A C atom (in a molecule with no bond to the surface; bonded to 2 H, C and Si) of intact adsorbed Si(nPr)(OMe)3 on amorphous SiO2 with 4.1 Si-CH3 groups/nm² (0.69 nm⁻² coverage) was studied in r2SCAN on r2SCAN+rVV10 geometries (remark: one small patch, and a learned potential made the glass), where its Bader charge of C (ground state) equals -0.73 e, its Bader charge of C (with the core hole, counting its charge) equals -1.41 e and its adsorbate's gain of Bader electrons with the core hole (which overstates the charge transfer) equals 0.04.